Computed values

We ran r²SCAN on Co2IO6 (R3) and found that its net magnetic moment is 0.00 μB/atom.